Q: What does LAK on r2SCAN geometries give for an O atom (neighbours Ga at 1.85 Å (which has 4 O), Ga at 1.88 Å (4 O), Ga at 1.88 Å (2 O); 2.6 Å from the defect) at an O vacancy holding one H (charge 0; as H on metal; the missing O was bonded to 3 Ga; nearest metals Ga at 1.9 Å, Ga at 2.2 Å, Ga at 2.3 Å, Ga at 3.0 Å and Ga at 3.5 Å) in Ga2O3 with an amorphous structure (remark: a learned potential made the glass; this form is never the stable one in HSE06)?
A: The Ns↑ − Ns↓ in the atom's PAW sphere is 0.009 electrons and the p contribution to the atom's net spin in its projector augmented-wave (PAW) sphere is 0.050 electrons.

Task: estimate the HSE06 on r2SCAN geometries result for a Ga atom (neighbours O at 1.86, 1.86, 1.88, 2.09 and 2.14 Å; nearest metal Ga at 3.22 Å; 6.81 Å from the defect) at an O vacancy holding one H (charge 0; as H on metal; the missing O was bonded to 1 In and 2 Ga; nearest metals Ga at 1.7 Å, Ga at 1.7 Å, Zn at 2.9 Å, In at 3.4 Å and Zn at 3.5 Å) in amorphous InGaZnO4 (cooled at 270 K/ps) (remark: a learned potential made the glass; this form is never the stable one in HSE06).
Answer: Ns↑ − Ns↓ in the atom's PAW sphere 0.003 electrons, p contribution to the atom's net spin in its projector augmented-wave (PAW) sphere 0.003 electrons and l = 2 spin population in the atom's PAW augmentation sphere 0.001 electrons

Q: What does LAK on r2SCAN geometries give for an O atom (neighbours Ga at 1.87 Å (which has 4 O), Ga at 1.90 Å (5 O), In at 2.16 Å (3 O); 2.65 Å from the defect) at an O vacancy with one H 2.3 Å away (charge 0; as H on metal; the missing O was bonded to 2 In and 1 Ga; the metals nearest to the vacant site are Ga at 1.7 Å, In at 1.8 Å, In at 2.5 Å, Ga at 2.9 Å and Zn at 3.1 Å) in amorphous In-Ga-Zn oxide (In:Ga:Zn = 2:3:1) (remark: a learned potential made the glass; this form is never the stable one in HSE06)?
A: The Ns↑ − Ns↓ in the atom's PAW sphere is 0.007 electrons and the p contribution to the atom's net spin in its projector augmented-wave (PAW) sphere is 0.038 electrons.

Q: What does HSE06 on r2SCAN geometries give for an O atom (neighbours In at 2.12 Å (which has 4 O), In at 2.26 Å (4 O), In at 2.30 Å (6 O), In at 2.43 Å (6 O); 2.53 Å from the defect) at an O vacancy holding one H (charge 0; as H on metal; the missing O was bonded to 2 In and 2 Zn; nearest metals Zn at 1.9 Å, In at 2.0 Å, In at 2.0 Å, Zn at 2.3 Å and Zn at 3.1 Å) in amorphous InGaZnO_x (In/Ga/Zn molar ratio 5/1/6) (remark: a learned potential made the glass; it may ionize in a larger cell; this form is never the stable one in HSE06)?
A: The Ns↑ − Ns↓ in the atom's PAW sphere is 0.005 electrons and the p contribution to the atom's net spin in its projector augmented-wave (PAW) sphere is 0.057 electrons.

Q: What does HSE06 on r2SCAN geometries give for an H atom (neighbours Ga at 1.63 Å (which has 4 O), In at 2.03 Å (4 O); nearest O at 2.55 and 2.55 Å) at an O vacancy holding one H (charge 0; as H on metal; the missing O was bonded to 1 In and 2 Ga; nearest metals Ga at 1.8 Å, In at 2.2 Å, Ga at 2.3 Å, Ga at 3.3 Å and Ga at 3.7 Å) in amorphous InGaO_x (In/Ga = 1/2) (remark: a learned potential made the glass; this form is never the stable one in HSE06)?
A: The Ns↑ − Ns↓ in the atom's PAW sphere is 0.004 electrons.

Task: estimate the r²SCAN result for an In atom (neighbours O at 2.05, 2.11, 2.13, 2.22 and 2.24 Å; nearest metal Zn at 3.06 Å; 4.64 Å from the defect) at an O vacancy with one H 2.7 Å away (charge 0; as H on metal; the missing O was bonded to 1 In and 3 Zn; the metals nearest to the vacant site are Zn at 1.8 Å, Zn at 1.9 Å, Zn at 1.9 Å, In at 2.6 Å and In at 2.9 Å) in amorphous InZnO_x (In/Zn = 1/2) (remark: a learned potential made the glass; it may ionize in a larger cell; this form is never the stable one in HSE06).
Answer: Ns↑ − Ns↓ in the atom's PAW sphere 0.004 electrons, p contribution to the atom's net spin in its projector augmented-wave (PAW) sphere 0.000 electrons and l = 2 spin population in the atom's PAW augmentation sphere 0.000 electrons

Task: estimate the LAK on r2SCAN geometries result for an In atom (neighbours O at 2.05, 2.18, 2.18, 2.18 and 2.41 Å; nearest metal Zn at 3.18 Å; 6.72 Å from the defect) at an O vacancy holding one H (charge 0; as H on metal; the missing O was bonded to 3 In; nearest metals In at 2.1 Å, In at 2.1 Å, In at 2.2 Å, In at 3.1 Å and Zn at 3.5 Å) in amorphous In-Zn oxide (In:Zn = 5:1) (remark: a learned potential made the glass; the structure isn't a minimum in HSE06; it may ionize in a larger cell; this form is never the stable one in HSE06).
Answer: Ns↑ − Ns↓ in the atom's PAW sphere 0.005 electrons, p contribution to the atom's net spin in its projector augmented-wave (PAW) sphere 0.002 electrons and l = 2 spin population in the atom's PAW augmentation sphere 0.001 electrons

Task: estimate the LAK on r2SCAN geometries result for an O atom (neighbours Ga at 1.88 Å (which has 4 O), Ga at 1.92 Å (3 O), Ga at 2.04 Å (5 O); 3.17 Å from the defect) at an O vacancy holding one H (charge 0; as H on metal; the missing O was bonded to 1 Ga and 2 Zn; nearest metals Zn at 1.6 Å, Ga at 1.9 Å, Zn at 1.9 Å, Ga at 3.3 Å and Ga at 3.4 Å) in amorphous GaZnO_x (Ga/Zn = 1/1) (remark: a learned potential made the glass; this form is never the stable one in HSE06).
Answer: Ns↑ − Ns↓ in the atom's PAW sphere 0.005 electrons and p contribution to the atom's net spin in its projector augmented-wave (PAW) sphere 0.051 electrons

Q: What does r²SCAN give for an In atom (neighbours O at 2.00, 2.05, 2.12, 2.13 and 2.56 Å; nearest metal Ga at 3.17 Å; 4.63 Å from the defect) at an O vacancy (charge +1; the missing O was bonded to 3 Ga; nearest metals Ga at 1.8 Å, Ga at 2.1 Å, Ga at 3.0 Å, Zn at 3.1 Å and Ga at 3.5 Å) in amorphous In-Ga-Zn oxide (In:Ga:Zn = 1:4:1) (remark: a learned potential made the glass; this form is never the stable one in HSE06)?
A: The Ns↑ − Ns↓ in the atom's PAW sphere is 0.007 electrons, the p contribution to the atom's net spin in its projector augmented-wave (PAW) sphere is 0.002 electrons and the l = 2 spin population in the atom's PAW augmentation sphere is 0.000 electrons.

Q: What does HSE06 on r2SCAN geometries give for an In atom (neighbours O at 2.08, 2.10, 2.13 and 2.23 Å; H at 1.89 Å; nearest metal In at 3.15 Å; 1.89 Å from the defect) at an O vacancy holding one H (charge 0; as H on metal; the missing O was bonded to 2 In and 1 Ga; nearest metals Ga at 2.0 Å, In at 2.0 Å, In at 2.1 Å, In at 3.7 Å and Ga at 3.7 Å) in amorphous InGaO_x (In/Ga = 1/1) (remark: a learned potential made the glass; it may ionize in a larger cell; this form is never the stable one in HSE06)?
A: The Ns↑ − Ns↓ in the atom's PAW sphere is -0.003 electrons, the p contribution to the atom's net spin in its projector augmented-wave (PAW) sphere is 0.011 electrons and the l = 2 spin population in the atom's PAW augmentation sphere is 0.007 electrons.

Task: estimate the r²SCAN result for a Ga atom (neighbours O at 1.87, 1.89, 1.95 and 2.00 Å; nearest metal Ga at 2.68 Å; 3.56 Å from the defect) at an O vacancy holding one H (charge 0; as H on metal; the missing O was bonded to 1 Ga and 3 Zn; nearest metals Zn at 1.5 Å, Ga at 2.0 Å, Zn at 2.5 Å, Ga at 3.1 Å and Zn at 3.1 Å) in amorphous InGaZnO_x (In/Ga/Zn molar ratio 1/3/6) (remark: a learned potential made the glass; this form is never the stable one in HSE06).
Answer: Ns↑ − Ns↓ in the atom's PAW sphere 0.018 electrons, p contribution to the atom's net spin in its projector augmented-wave (PAW) sphere 0.036 electrons and l = 2 spin population in the atom's PAW augmentation sphere 0.018 electrons

Task: estimate the LAK on r2SCAN geometries result for a Zn atom (neighbours O at 1.95 and 2.00 Å; H at 1.64 Å; nearest metal Ga at 3.08 Å; 1.64 Å from the defect) at an O vacancy holding one H (charge 0; as H on metal; the missing O was bonded to 4 Zn; nearest metals Zn at 1.9 Å, Zn at 2.0 Å, Zn at 2.1 Å, Zn at 2.4 Å and Zn at 3.6 Å) in amorphous GaZnO_x (Ga/Zn = 1/5) (remark: a learned potential made the glass; this form is never the stable one in HSE06).
Answer: Ns↑ − Ns↓ in the atom's PAW sphere -0.004 electrons, p contribution to the atom's net spin in its projector augmented-wave (PAW) sphere 0.005 electrons and l = 2 spin population in the atom's PAW augmentation sphere 0.007 electrons